an O vacancy near the interface of Al2O3 on Al0.25Ga0.75N(0001) (1.1 Å into the amorphous Al2O3 from interface 2, the N face, (000-1), of Al0.25Ga0.75N against Al2O3, at a site bonded to 3 Al) was studied in TASK (remark: one site in one model; the defect moves or rebonds away from this site; the same calculation in HSE06 missed its lab check), where its effective correlation energy U for defect charge q = 0 equals 2.64 eV. Within PBE0-D3(BJ)/SMD//B3LYP-D4 with 12 explicit outer waters, the uptake of dissolved NH3 by the aqueous [Au(H2O)2]⁺ cation to form [Au(NH3)(H2O)]⁺ with loss of one H2O (remark: the same calculation in ωB97M-V/SMD missed its lab check; the method's mean absolute error on like measurements is 2.2 log units) is found to have a log₁₀ K_bind (25 °C) of 9.5. Within transition-state theory on optB88-vdW//r2SCAN+rVV10, the reaction Mo(MeCp)(CO)2(NO) → O* + C8H7MoNO2* (Mo(MeCp)(CO)2(NO) = dicarbonyl(methylcyclopentadienyl)(nitrosyl)molybdenum) at a full inhibitor layer of butanethiol (bound by BuSH → C4H9S* + ½ H2; 5.9 per nm²), less one molecule per cell, on clean Mo(110) (surface cell area 1.54 nm², p = 10 Pa) (remark: not checked against measurements; from a constrained structure, not a true saddle; the inhibitors move aside, over an unknown barrier; the rate leaves out the wait in a deeper state, so may be far too fast; the top may be a constrained point on the way into the layer; with estimated vibrations) is found to have a common logarithm of the net per-site reaction rate in s⁻¹ at 150 °C, competition from other reactions ignored of -9.9, a common logarithm of the net per-site reaction rate in s⁻¹ at 250 °C, competition from other reactions ignored of -8.4 and a common logarithm of the net per-site reaction rate in s⁻¹ at 350 °C, competition from other reactions ignored of -7.3. initially bare Ru(0001), after adsorbing 11.9 S per nm² (0.76 nm² cell) was studied in r2SCAN+rVV10 (remark: a rebuilt layer, which a real surface needn't reach; from a provisional projection), where its S-Ru ICOHP (avg.), added S attached to 3 Ru equals -3.34 eV and its mean BO(S–Ru) by ICOBI, added S bonded to 3 Ru equals 0.57. Within r2SCAN+rVV10, a Cl atom (bonded to Zr; Cl-Zr 2.41 Å; one of 2 alike) of intact adsorbed ZrCl4 on non-crystalline SiO2 carrying 4.1 Si-CH3 terminations per nm² of surface (0.69 nm⁻² coverage) (remark: one small patch, and a learned potential made the glass; at best metastable, as a reacted form is lower) is found to have a perpendicular height above the outermost heavy atom of the adsorbate-free substrate of 0.1 Å. splitting of chemisorbed MoOI4 into adsorbed MoOI3 and an iodine adatom on Si-terminated MoSi2(112) with the tetragonal structure was studied in rev-vdW-DF2 (remark: this method missed its lab check; the surface itself rearranges), where its intrinsic activation energy of the surface step, from the adsorbed reactant equals 0.15 eV. Within rev-vdW-DF2 on r2SCAN+rVV10 geometries, single W atom on free-standing ML 1T-HfSe2 with a top-bottom Se vacancy pair at the shortest possible separation (remark: the same calculation in r2SCAN+rVV10 missed its lab check; may not be converged; includes a lasting relaxation of the sheet; the empty opening is metastable) is found to have an energy at the top of the pass-through barrier, relative to the atom far from the sheet of -4.59 eV and a transition-state energy of through-layer migration, adatom on the pristine layer as reference of 0.33 eV. The reaction Hf(MeCp)2Me2 → Hf(MeCp)2Me* + Me* (Hf(MeCp)2Me2 = dimethylbis(methylcyclopentadienyl)hafnium) on hydroxylated m-ZrO2(-111) with 4.5 bridging OH/nm² (simulation cell cross-section 1.33 nm²) was studied in rev-vdW-DF2//r2SCAN+rVV10 (remark: not checked against measurements), where its ΔEr for forming the adsorbed products from the non-interacting reactants, with the surface annealed equals -1.07 eV. Within HSE06, nitrogen substituting for oxygen in amorphous indium gallium zinc oxide (In:Ga:Zn = 1:2:1) (O site coordinated by one Zn (1.99 Å), two In (2.16, 2.23 Å) and one Ga (2.18 Å) in the pristine host, Fermi level at CBM, relative to ½N2 and ½O2) (remark: a learned potential made the glass; not checked against measurements, and a related check on crystals missed; one site in one model) is found to have a charged-state formation energy (q = +1) of 6.57 eV and a charged-state formation energy (q = -1) of 3.93 eV. A vacancy of Al next to a vacancy of N in wurtzite AlN (space group P63mc) (charge -1, spin 1/2, about Cs symmetry, nucleus: N with 4 Al at 1.85 to 1.91 Å, 1.85 Å from the atom with the most spin, mean of 2 alike, the lower in isotropic coupling's size of 2 such) was studied in r2SCAN on HSE06 geometries, where its e²Qq/h (¹⁴N) equals 0.51 MHz and its local spin population from Voronoi analysis equals 0.026 electrons. Within optB88-vdW//rev-vdW-DF2, CH3C(O)CHC(CH2)O adsorbed on B-precovered Rh(111) with 23.5 B atoms per nm² (cell cross-section 1.57 nm^2) (remark: the same calculation in rev-vdW-DF2 missed its lab check on clean surfaces; the surface itself rearranges; the layer has a lower arrangement that the search missed; the search may have missed a lower arrangement of the layer) is found to have a formation energy w.r.t. CH4(g) + H2O(g) + H2(g) of 2.25 eV. Within r2SCAN+rVV10, a polar o-phase (Pca21) HfO2 (111) film with 5 layers of metal ions and vacuum on both sides (polar c axis, 45 Å² surface cell with 3 H2O adsorbed per face and 1 H⁺ moved from the P+ face to the P− face) (remark: not checked against measurements) is found to have a mean bond length of oxygen with 3 cation neighbours on the negatively polarised face of 2.12 Å, a mean net atomic charge from Bader analysis for oxygen bonded to 3 cations on the face at the negative end of the polarisation of -1.33 e, a mean bond length of oxygen with 4 cation neighbours on the negatively polarised face of 2.16 Å, a mean net atomic charge from Bader analysis for oxygen bonded to 4 cations on the face at the negative end of the polarisation of -1.34 e, an average cation–OH bond length for 1-fold coordinated OH on the negative polar surface of 2.15 Å and an average Bader charge of OH coordinated to 1 cation on the negatively polarized surface of -0.70 e.